DFT results

Q: What does r2SCAN meta-GGA give for ZnTe (F-43m) (in tension along [111], other stresses relaxed)?
A: The smallest zinc–tellurium separation at maximum stress between atoms that were neighbours at zero strain is 2.66 Å and the maximum Zn–Te bond length at peak stress (bonds as defined in the unstrained crystal) is 2.99 Å.